Simulation summary

When a Br atom (in Br3Ti; bonded to Ti, and to Si of the surface; one of 2 alike) of reacted TiBr4 (split into Br3Ti (on Si) and Br (on Si)) on p(2×2) asymmetric-dimer reconstruction of clean Si(100) (surface coverage 0.85 nm⁻²) is calculated with r2SCAN+rVV10 (remark: other products may be lower), the r(Br-Ti) is 2.63 Å, the bromine–silicon bond distance to the surface is 2.37 Å and the height above the topmost non-hydrogen atom of the adsorbate-free surface is 1.6 Å.
We ran r2SCAN+rVV10 on a Br atom (in Br3Ti; bonded to Ti, and to Ru of the surface; one of 3 alike) of reacted TiBr4 (split into Br3Ti (on Al and Ru) and Br (on Ru)) on bare RuAl(110) (coverage 1.00 per nm²) (remark: other products may be lower) and found that its r(Br-Ti) is 2.51 Å, its bromine–ruthenium bond distance to the surface is 2.65 Å and its height above the topmost non-hydrogen atom of the adsorbate-free surface is 2.7 Å.